[DFT-r2SCAN] Pb3SnBa4S8 (P1, #1): mean distance from Pb to its 3 nearest neighbours = 2.748 Å
[DFT-PBEsol] GePb3C3Sn (Cm): mean distance from Pb to its 3 nearest neighbours = 2.330 Å